Simulation summary

compound; symmetry; case; functional; remark; result
rhombohedral La2SnI2 (lanthanum tin iodide); No. 166; Bi_La defect, 1 in 14; r2SCAN+D3(BJ); -; "lattice constant a 4.618 Å; lattice constant c 32.81 Å; mean distance from the doped site to its 6 nearest neighbours 3.435 Å; change in volume per atom 0.074 %"
AgCoF4; Cmmm; (010) surface, 7.2 Å film; HSE06 hybrid DFT; not the ground state; electron affinity 5.96 eV
tetragonal PuOI; No. 129; 2D sheet, 1 layer; rev-vdW-DF2; -; net magnetic moment 1.67 μB/atom
tetragonal ZrRbKCl4Br2; No. 82; -; r2SCAN meta-GGA; doubtful; mean electron effective mass 2.26 m_e
Ga3Al5P5Sb3; Pmm2; Si substituting for Al (site 2 of 5), 1 in 10; TASK; -; "calculated widest gap near the Fermi level 0.888 eV; calculated gap between filled and empty levels 0.000 eV"
orthorhombic Si5Ge3Sn2; No. 44; neutral Va_Sn defect (next to 2 Ge and 2 Si), 30-atom cell, from the pure elements; rMS-RPBEl; doubtful: it includes the strain energy of another functional's geometry; formation energy 2.32 eV
tetragonal Ta4Al5 intermetallic; No. 139; (100) surface, 8.8 Å film; SevenNet-l3i5 (machine-learned potential); -; surface energy 1.95 J/m2
tetragonal Cu3AsS4; No. 121; Ga_Cu defect (site 1 of 2), 1 in 12; HSE06 hybrid DFT; doubtful: the run may have ended in a false, metastable or unconverged electronic or spin state; substitution energy 0.42 eV
Sc2AsSb; P4/mmm; Se substituting for As, 1 in 8; DFT-LDA; -; density of states within about 0.4 eV of the Fermi level 0.198 states/eV per atom
monoclinic Pd5Se4 (palladium selenide); No. 14; P_Se defect (site 1 of 2), 1 in 16; GAM; -; density of states within about 0.4 eV of the Fermi level 0.482 states/eV per atom
rhombohedral Ga2In2N3As (11-20) surface; No. 160; 3.5 Å film; HSE06 hybrid DFT; doubtful: this k-mesh is coarse for a metal; electron affinity 3.44 eV
SrPdNiSb2; P4/nmm; (100) surface, 4.5 Å film; r2SCAN meta-GGA; -; calculated band gap 0.00 eV
monoclinic TiMoSe4 (titanium molybdenum selenide); No. 12; 2D sheet, 1 layer; rVV10; -; work function 5.71 eV
orthorhombic Cu2Zn3 intermetallic; No. 43; (010) surface, 9.2 Å film; BEEF-vdW; -; work function 4.58 eV
WAlO4; P21/c; (010) surface, 6.8 Å film; TM; -; density of states within about 0.2 eV of the Fermi level 0.425 states/eV per atom
orthorhombic MgLaPtIn3 intermetallic; No. 51; -; PBEsol+SOC; -; density of states within about 0.4 eV of the Fermi level 0.374 states/eV per atom
tetragonal FeCoGa2 intermetallic; No. 123; neutral Va_Ga defect, 32-atom cell; r2SCAN meta-GGA; -; "density of states within about 0.4 eV of the Fermi level 0.638 states/eV per atom; spin polarisation near the Fermi level -44.18 %; largest spin moment on one atom 2.798 μB"
orthorhombic GaAlS3 (gallium aluminum sulfide); No. 62; -; PET-OMat-S (machine-learned potential); -; lowest optical phonon at the zone centre (negative if imaginary) 35.64 cm⁻¹
tetragonal LaYRu2Si2 (lanthanum yttrium ruthenium silicide); No. 99; -; GGA-PBEsol; -; formation energy -0.82 eV/atom
tetragonal Ta4FeRh intermetallic; No. 124; -; HSE06 hybrid DFT; doubtful: it includes the strain energy of another functional's geometry; formation energy -0.07 eV/atom
tetragonal ScNbSi (scandium niobium silicide); No. 139; -; r2SCAN meta-GGA; -; formation energy -0.68 eV/atom
rhombohedral Sn2Pb2SeTe3 (10-10) surface; No. 166; 5.1 Å film; r2SCAN meta-GGA; -; surface energy 0.21 J/m2
tetragonal RhCo intermetallic; No. 123; (101) surface, 10.5 Å film; HISS; -; "density of states within about 0.2 eV of the Fermi level 0.391 states/eV per atom; spin polarisation near the Fermi level -45.55 %; largest spin moment on one atom 2.481 μB"
orthorhombic AlGaAsSb (010) surface; No. 26; 14.4 Å film; r2SCAN meta-GGA; -; electron affinity 4.25 eV
rhombohedral Sc2InSe (scandium indium selenide); No. 166; (11-20) surface, 7.3 Å film; HISS; -; density of states within about 0.2 eV of the Fermi level 0.645 states/eV per atom
Sc8C5; C2/m; neutral Sc vacancy (site 3 of 3), 26-atom cell; r2SCAN meta-GGA; -; "mean outward shift of the defect site's first shell of neighbours 0.222 Å; largest shift of a host atom 0.409 Å"
monoclinic LuBiO4 (lutetium bismuth oxide); No. 14; (100) surface, 7.6 Å film; GGA-PBEsol; -; ionization energy 5.66 eV
FeCu2Al4; I4/mmm; Ga substituting for Al, 1 in 20; rev-vdW-DF2; -; density of states within about 0.4 eV of the Fermi level 0.471 states/eV per atom
PbFCl-type HoSF (100) surface; -; 3.7 Å film; EV93; -; electron affinity 5.34 eV
TlIO4; I41/a; (100) surface, 8.8 Å film; HISS; -; ionization energy 8.48 eV
rhombohedral Ta4Co3IrGe4 (tantalum cobalt iridium germanide); No. 160; -; MACE-MPA-0 (machine-learned potential); -; bulk modulus 151 GPa
tetragonal Ca4ZnO5 (calcium zinc oxide); No. 79; (100) surface, 11.0 Å film; MS1; -; ionization energy 4.03 eV